Calculated properties

## ZrTi$_2$Fe$_3$ in P4/mmm
HSE06 results
remark: doubtful
electronic density of states near the Fermi level (within about 0.4 eV): 0.164 states/eV per atom

## WN$_2$ in Fd$\bar{3}$m, substitutional vanadium impurity at the W site, 25% V substitution
PBEsol results
remark: doubtful
net spin magnetic moment per cell: 0.129 Bohr magnetons
maximum spin magnetic moment on a single atom: 0.015 Bohr magnetons

## δ-WC
HSE06 results
electronic density of states near the Fermi level (within about 0.4 eV): 0.098 states/eV per atom

## Ba$_2$Se$_3$(010) surface in Cmc2$_1$, slab thickness = 8.8 Å
r2SCAN results
CBM depth below vacuum: 3.57 eV

## HfPt$_4$S$_2$Se$_8$ in P$\bar{3}$m1, neutral interstitial Li, 45-atom cell, μ$_i$ = μ$_i$(pure element)
r²SCAN+rVV10 results
remark: doubtful: it includes the strain energy of another functional's geometry
defect formation enthalpy ΔH$_f$: -1.56 eV

## Ti$_6$CSb$_2$ in P$\bar{6}$2m, substitutional B impurity at the C site, 1/6 substitution
LDA results
electronic density of states near the Fermi level (within about 0.4 eV): 0.906 states/eV per atom

## NbSe$_2$ in P6$_3$/mmc, substitutional Ca impurity at the Nb site (site 2 of 2), 1/12 substitution
HSE06 results
remark: doubtful: it includes the strain energy of another functional's geometry
substitutional energy: 1.01 eV

## In$_2$B$_3$N$_5$ in Cm, neutral N vacancy (site 5 of 5), 30 atoms/cell
HSE06 results
calculated largest gap near E$_F$: 0.727 eV
calculated gap between the highest occupied and lowest unoccupied levels: 0.727 eV
net spin magnetic moment per cell: 1 Bohr magnetons
maximum spin magnetic moment on a single atom: 0.306 Bohr magnetons

## La$_2$Pd$_2$Sn(100) surface in P4/mbm, slab thickness = 7.8 Å
PBEsol results
electronic density of states near the Fermi level (within about 0.2 eV): 0.627 states/eV per atom

## M-YNbO$_4$, substitutional Mn impurity at the Y site, 1/4 substitution
r2SCAN results
net spin magnetic moment per cell: 4 Bohr magnetons
maximum spin magnetic moment on a single atom: 3.755 Bohr magnetons

## MgSc$_4$Ag$_5$ in P4/mmm
r²SCAN+D3(BJ)-ATM results
calculated energy band gap: 0.00 eV

## ordered Sn$_{0.25}$Si$_{0.75}$ in Pm
HSE12s results
electronic density of states near the Fermi level (within about 0.4 eV): 0.080 states/eV per atom

## WMoSe2Te2, neutral W-on-Mo antisite in a sheet, 36-atom cell
TM results
CBM depth below vacuum: 3.77 eV

## Ti$_2$ZrMoSe$_3$S$_5$ in Cm
vdW-DF-C09 results
remark: doubtful: it includes the strain energy of another functional's geometry
E$_{form}$: -1.33 eV/atom

## Ruddlesden-Popper Sr2TiO4 in I4/mmm, Ta substituting for Ti, 1 in 9
GAM results
remark: doubtful
net spin magnetic moment per cell: 0.106 Bohr magnetons
maximum spin magnetic moment on a single atom: 0.013 Bohr magnetons

## Ca$_3$ScAu$_4$ in P4/mmm, substitutional Ag impurity at the Au site (14-fold site), 1/16 substitution
r²SCAN+SOC results
electronic density of states near the Fermi level (within about 0.4 eV): 0.535 states/eV per atom

## CdAs$_4$ in P2$_1$/c, substitutional Ge impurity at the As site (4-fold site), 1/24 substitution
r2SCAN results
electronic density of states near the Fermi level (within about 0.4 eV): 0.142 states/eV per atom

## tetragonal ZrO$_2$, substitutional Ni impurity at the Zr site, 1/8 substitution
PBEsol results
lattice constant a: 3.591 angstrom
cell length c: 5.079 angstrom
average nearest-neighbor distance at the 4-coordinate dopant site: 1.872 angstrom
ΔV$_{atom}$/V$_{atom}$: -1.527 %

## Nb$_3$In in Pm$\bar{3}$n, substitutional Ti impurity at the In site, 1/8 substitution
PET-OMat-S (machine-learned potential) results
substitutional energy: -0.44 eV

## Sc2CoPt3Si4 in P-4m2, Ga substituting for Si (site 3 of 3), 1 in 16
optPBE-vdW results
remark: doubtful: it includes the strain energy of another functional's geometry
substitutional energy: 0.70 eV

## Ni$_4$Au$_2$Sn$_7$, (001)-oriented film, ca. 8 Å thick, in the ordered crystal's own setting
OFR2 results
electronic density of states near the Fermi level (within about 0.2 eV): 0.620 states/eV per atom

## NaTaN$_2$ in I$\bar{4}$2d
PBEsol results
shear modulus (VRH average): 35.48 GPa
Young's modulus (Voigt–Reuss–Hill average): 90.85 GPa
C11: 119.2 GPa
C12: 33.83 GPa
C13: 55.18 GPa
C33: 93.58 GPa

## NaZr2VF11 in C2/m, Mo substituting for V, 1 in 4
r2SCAN results
calculated gap between the highest occupied and lowest unoccupied levels: 0.206 eV

## PdNi$_2$S$_4$ in I4$_1$/amd, neutral Ni vacancy, 28-atom cell, μ$_i$ = μ$_i$(pure element)
N12 results
remark: doubtful: it includes the strain energy of another functional's geometry
defect formation enthalpy ΔH$_f$: 2.77 eV